First-principles data

H-terminated 3C-SiC(001)-(2×1), neutral O atom on C's site, periodic surface cell, 1.52 nm² / r2SCAN+rVV10 (remark: includes a rearrangement of the surface) / mean distance from O in the second atomic layer to its bonded host neighbours: 1.80 Å / average O bond length to host neighbours, layer 4 (between dimer rows): 1.88 Å / mean oxygen–host bond length in the fourth atomic layer under a dimer row: 1.86 Å / d_avg of the O–host bonds with O in atomic layer 6: 1.88 Å / mean length of the O atom's bonds to the host (in the eighth atomic layer): 1.88 Å